compound & space group & functional & remark & ΔH_mix relative to Ca3SiO (Imma) and Ba3SiO (Imma) [meV atom⁻¹] \\
\hline
Ba5CaSi2O2 & Imm2, No. 44 & PBEsol+D3(BJ) & doubtful: it includes the strain energy of another functional's geometry & 34.51 \\